HgGa2Te4 (I-4): calculated and measured properties

Lattice constant c. Measurements give 12.037 Å (tetragonal defect chalcopyrite type). Calculations give 12.02 Å with PBE.

Density. In the lab it is 6.42 g/cm³ (tetragonal defect chalcopyrite type, directly measured density) and 6.481 g/cm³ (tetragonal defect chalcopyrite type, X-ray density). Calculations give 5.989 g/cm³ with PBE.

Lattice constant a. Measurements give 6.025 Å (tetragonal defect chalcopyrite type) and 6.005 Å (tetragonal defect chalcopyrite type). Calculations give 6.262 Å with PBE.